Formula; Symmetry; System; Theory; Formation energy [eV/atom]; observed
Sr2YF7; P1; -; r2SCAN; -4.36; -
Mg7NiO8; P4/mmm; -; r2SCAN+U; -2.83; -
CaCu3Ge2V2O12; Pn-3; -; r2SCAN; -1.91; -
LaIBr2; P21/m; -; r2SCAN+rVV10; -2.12; -
MnGa; Pmma; -; r2SCAN; -0.18; -
Nb2HgZn2Al2Si2; P-1; -; r2SCAN; -0.25; -
ordered AgGa0.5Al0.5O2; P21/m; -; r2SCAN; -1.80; -
SrCu2O2; I41/amd; -; r2SCANh; -1.55; -
MgVCrCuZnSn; Cm; -; r2SCAN; -0.09; -
MnFe6Al3; P21/m; -; r2SCAN; -0.15; -
Cs2Ag2ZnAs2; C2/m; -; r2SCAN+rVV10; -0.36; -
V3Sb4; Fmmm; -; r2SCAN+rVV10; -0.15; -
YVCo3; Pmmn; -; r2SCAN; -0.10; -
Cu2TaO3; P2/c; -; r2SCAN; -1.88; -
Zr2SiN4; Fd-3m; -; r2SCAN; -1.32; -
BaCa2O3; Cmcm; -; r2SCAN; -2.69; -
Mn3Ir; P63/mmc; -; r2SCAN; -0.34; -
NiSb3O6; Pbam; -; r2SCAN+U+rVV10; -1.45; -
ScSi; Fm-3m; -; r2SCAN; -0.38; -
Be2GeON2; P3m1; -; r2SCAN; -1.32; -
GeN; P21/m; -; r2SCAN; -0.08; -
Nb2NiPd9; I4/mmm; -; PBEsol; -0.32; -
Lu2O3; R-3c; no spin; HSE06; -3.63; Lu2O3 (body-centred cubic, Ia-3): formation enthalpy = -448.9 kcal/mol, or -3.893 eV/atom (298.15 K)
CuHgFeS3; C2; -; r2SCAN; -0.38; -
GaSi; R-3m; -; r2SCAN; 0.11; -
GeIr2O7; C2/c; -; r2SCAN; -1.06; -
Ga2HfTaN5; Pna21; -; r2SCAN; -1.00; -
chalcopyrite CdGeAs2; -; -; r2SCAN+rVV10; -0.13; formation enthalpy = -0.168 eV/atom
LaAlSiS5; P31; -; r2SCAN+rVV10; -1.44; -
CaLa2ZrSe6; P21/c; -; r2SCAN+rVV10; -2.09; -
La2CuSiN4; P-1; -; r2SCAN; -1.18; -
Mn5Si3C; P63/mcm; -; r2SCAN; -0.25; -